Calculated properties

| Formula | Case | Method | Result |
|---|---|---|---|
| [TiF(OH)4]2- (solvent: water) | trigonal bipyramidal, doublet | ωB97M-V/SMD//B3LYP-D4 with no outer waters | highest occupied orbital eigenvalue ε_H -6.223 eV; lowest unoccupied MO energy (orbital may be spatially diffuse) 0.880 eV; continuum solvation energy -921.2 kJ mol⁻¹; total dipole moment (COM origin) 1.73 D |
| aqueous [Zr(C2H3O2)2(H2O)4]²⁺ | dodecahedral, singlet, ligand bound by 4 carboxyl O; ligand, in any protonation state: acetate | ωB97M-V/SMD//B3LYP-D4 with no outer waters | highest occupied orbital eigenvalue ε_H -11.549 eV; lowest unoccupied MO energy (orbital may be spatially diffuse) 0.247 eV; continuum solvation energy -883.4 kJ mol⁻¹; total dipole moment (COM origin) 13.11 D |
| [Ba(NO3)(H2O)8]+ (solvent: water) | capped square antiprismatic, singlet, ligand bound by 1 O; ligand, in any protonation state: nitrate | ωB97M-V/SMD//B3LYP-D4 with no outer waters | highest occupied orbital eigenvalue ε_H -10.241 eV; lowest unoccupied MO energy (orbital may be spatially diffuse) 0.275 eV; continuum solvation energy -401.2 kJ mol⁻¹; total dipole moment (COM origin) 22.01 D |
| aqueous [Te(C2H3O2)(OH)3(H2O)] | distorted square pyramidal, singlet, ligand bound by 1 carboxyl O; ligand, in any protonation state: acetate | ωB97M-V/SMD//B3LYP-D4 with no outer waters | highest occupied orbital eigenvalue ε_H -10.135 eV; lowest unoccupied MO energy (orbital may be spatially diffuse) 0.553 eV; continuum solvation energy -128.7 kJ mol⁻¹; μ 8.71 D |
| [Hg(C2H7NO)2]²⁺(aq) | roughly seesaw, singlet, ligand bound by 2 alcohol OH and 2 amine N, protonated at coordinated alcohol O ×2; ligand, in any protonation state: ethanolamine | ωB97M-V/SMD//B3LYP-D4 with no outer waters | highest occupied orbital eigenvalue ε_H -10.878 eV; lowest unoccupied MO energy (orbital may be spatially diffuse) 0.145 eV; continuum solvation energy -840.4 kJ mol⁻¹; total dipole moment (COM origin) 3.52 D |
| aqueous [WF5(OH)]⁻ | octahedral, doublet | ωB97M-V/SMD//B3LYP-D4 with no outer waters | highest occupied orbital eigenvalue ε_H -8.044 eV; lowest unoccupied MO energy (orbital may be spatially diffuse) -0.280 eV; continuum solvation energy -218.6 kJ mol⁻¹; total dipole moment (COM origin) 3.79 D |
| [Bi(C6H6O7)(H2O)5]+ (solvent: water) | distorted dodecahedral, singlet, ligand bound by 1 alcohol OH and 2 carboxyl O, protonated at carboxyl O and coordinated alcohol O; ligand, in any protonation state: citrate | ωB97M-V/SMD//B3LYP-D4 with no outer waters | highest occupied orbital eigenvalue ε_H -10.135 eV; lowest unoccupied MO energy (orbital may be spatially diffuse) 0.526 eV; continuum solvation energy -493.4 kJ mol⁻¹; total dipole moment (COM origin) 22.62 D |